Computed values

HgSeTe₂Zn₂ (Pm, No. 6), neutral interstitial hydrogen (Hᵢ), 24-atom simulation cell
functional: GAM
calculated gap between filled and empty levels: 0.000 eV

HgTe₂Zn (Pmn2₁, No. 31), substitutional bismuth impurity at the tellurium site (BiTe) (next to 3 Hg and 1 Zn), 1-in-16 replacement
functional: rev-vdW-DF2
calculated gap between filled and empty levels: 0.000 eV

orthorhombic calcium titanium oxide, substitutional vanadium impurity at the titanium site, 1-in-8 replacement
functional: HSE
calculated gap between filled and empty levels: 2.538 eV
net spin moment of the cell: 1 μB
largest spin moment on one atom: 0.830 μB

CdF₆GaIn (P312, No. 149), neutral fluorine self-interstitial (Fᵢ), 27-atom simulation cell
functional: DD-RSH-CAM
calculated gap between filled and empty levels: 3.558 eV
net spin moment of the cell: 1 μB
largest spin moment on one atom: 0.241 μB

Cd7ZnS8 (Amm2), P substituting for S (site 1 of 6), 1 in 16
functional: DD-r²SCANH
calculated gap between filled and empty levels: 0.000 eV

CdHg2SeTe2 (I-4m2)
functional: vdW-DF2
calculated gap between filled and empty levels: 0.000 eV

ZnS (zinc sulphide) (P3m1, No. 156), substitutional titanium impurity at the zinc site (TiZn) (site 3 of 8), 1-in-24 replacement
functional: PBE0
calculated gap between filled and empty levels: 2.269 eV
net spin moment of the cell: 2 μB
largest spin moment on one atom: 1.554 μB

Y8CoIn3 (P63mc), neutral Y vacancy (site 2 of 4), 24-atom cell
functional: GGA-PBEsol
calculated gap between filled and empty levels: 0.000 eV

ClCoHO (P6₃mc, No. 186)
functional: GGA-PBEsol
calculated gap between filled and empty levels: 0.098 eV

CdCu₂SnTe₄ (I4̄2m, No. 121), substitutional phosphorus impurity at the cadmium site (PCd), 1-in-4 replacement
functional: HSE
calculated gap between filled and empty levels: 0.000 eV

CoSbSc₄ (C2/c, No. 15)
functional: HSE
calculated gap between filled and empty levels: 0.000 eV

V5S8 (C2/m), Au substituting for S (site 2 of 3), 1 in 16
functional: r²SCAN+rVV10
calculated gap between filled and empty levels: 0.000 eV

hexagonal perovskite Ba₅O₁₅Ta₄, substitutional phosphorus impurity at the oxygen site (PO) (site 1 of 3), 1-in-15 replacement
functional: HSE
calculated gap between filled and empty levels: 0.000 eV

KLaO₆Ti₂ (C2/m, No. 12), substitutional nitrogen impurity at the oxygen site (NO) (4-fold site), 1-in-18 replacement
functional: DD-r²SCANH
calculated gap between filled and empty levels: 4.123 eV
net spin moment of the cell: 1 μB
largest spin moment on one atom: 0.591 μB

Ba₄GeSi (R3̄m, No. 166)
functional: r²SCAN50
calculated gap between filled and empty levels: 2.084 eV

MoS₂Te₂W (P6̄m2, No. 187), substitutional chromium impurity at the molybdenum site (CrMo), 1-in-4 replacement
functional: HSE
calculated gap between filled and empty levels: 0.140 eV